{"compound": "RuO4/freestanding 1L-MoS2 with V_S in the top S plane at a concentration of 1 per 16 sites of that plane", "system": "coverage 0.72 × 10¹⁴ cm⁻², molecular state", "method": "r²SCAN+rVV10", "remark": "at best metastable, as a reacted form is lower in r2SCAN+rVV10", "d_min(Ru_ads···S_surf), nonbonded [Å]": 3.68, "largest-magnitude change in Ru-O bond length on adsorption (signed) [Å]": 0.014}